DFT results

[r²SCAN] Ag2 Al4 Cu1 Ir1 [P3m1] (remark: without LO-TO splitting): highest Γ-point phonon frequency = 380 cm-1
[MACE-MPA-0 (machine-learned potential)] MgZn2In2O6 [R3m] (remark: without LO-TO splitting): highest Γ-point phonon frequency = 654 cm-1
[PET-OMat-S (machine-learned potential)] β-zirconium monosilicide [Cmcm], uniaxial strain ε = +2.4% along [010] (remark: without LO-TO splitting): highest Γ-point phonon frequency = 381 cm-1
[EAM (force field)] purple plague (AuAl₂), (111) plane strained biaxially by -1.5%, remaining dimensions unchanged (remark: without LO-TO splitting): highest Γ-point phonon frequency = 208 cm-1
[r²SCAN+D3(BJ)] Se1 Ta2 [P4/nmm], (001) in-plane biaxial strain of +2% (remark: without LO-TO splitting): highest Γ-point phonon frequency = 222 cm-1
[SevenNet-l3i5 (machine-learned potential)] Au1 Bi1 Ca1 [P6₃mc], at the lattice parameters of CaAuSb (remark: without LO-TO splitting): highest Γ-point phonon frequency = 155 cm-1
[r²SCAN] Ag4 As2 Ca1 [R3̄m] (remark: without LO-TO splitting): highest Γ-point phonon frequency = 177 cm-1
[SevenNet-0 (machine-learned potential)] Zr2Rh2AsP [P-4m2] (remark: without LO-TO splitting): highest Γ-point phonon frequency = 215 cm-1
[MACE-MPA-0 (machine-learned potential)] In1 Na3 O6 Tl2 [C2/m] (remark: without LO-TO splitting): highest Γ-point phonon frequency = 423 cm-1
[PET-OMat-S (machine-learned potential)] In2 N1 O1 Sc4 Zr2 [I4/mmm] (remark: without LO-TO splitting): highest Γ-point phonon frequency = 505 cm-1
[r²SCAN] ilmenite-type zinc metatitanate [R3̄], (0001) in-plane biaxial strain of -1.2% (remark: without LO-TO splitting): highest Γ-point phonon frequency = 721 cm-1
[PET-OMAD-S (machine-learned potential)] As1 Nb1 P1 Ta1 [Pc] (remark: without LO-TO splitting): highest Γ-point phonon frequency = 366 cm-1
[r²SCAN+rVV10] Hf2 Pt1 Sn1 Te8 [P3m1] (remark: without LO-TO splitting): highest Γ-point phonon frequency = 197 cm-1
[r²SCAN] Ag2 Pb1 Te4 Zn1 [I4̄2m], at 3 gigapascals (remark: without LO-TO splitting): highest Γ-point phonon frequency = 200 cm-1
[GGA-PBEsol] Ge1 Mg1 V1 [P4/nmm] (remark: without LO-TO splitting): highest Γ-point phonon frequency = 298 cm-1
[r²SCAN] Ag2 Hg1 Se4 Si1 [I4̄2m], +6.75% shear deformation between [110] and [001] (remark: without LO-TO splitting): highest Γ-point phonon frequency = 406 cm-1
[GGA-PBEsol] C5 Ge1 Si4 [Cm] (remark: without LO-TO splitting): highest Γ-point phonon frequency = 907 cm-1
[HSE06] CrB-type tantalum monoboride, (001) in-plane biaxial strain of +0.8% (remark: without LO-TO splitting): highest Γ-point phonon frequency = 620 cm-1
[LDA] GeO (germanium monoxide) [Imm2] (remark: without LO-TO splitting): highest Γ-point phonon frequency = 623 cm-1
[GGA-PBEsol] Mg2BN2Cl [C2/c], on the lattice of Mg2BN2Br (remark: without LO-TO splitting): highest Γ-point phonon frequency = 1705 cm-1
[GGA-PBEsol] In1 O3 Sc1 [R3̄] (remark: without LO-TO splitting): highest Γ-point phonon frequency = 616 cm-1
[r²SCAN] Ag2MnPbTe4 [I-42m] (remark: without LO-TO splitting): highest Γ-point phonon frequency = 203 cm-1
[PET-OMat-S (machine-learned potential)] Ge2 Ta1 Ti1 [P2/m] (remark: without LO-TO splitting): highest Γ-point phonon frequency = 285 cm-1
[GGA-PBEsol] Cs1 Cu1 Se1 [Cmcm] (remark: without LO-TO splitting): highest Γ-point phonon frequency = 339 cm-1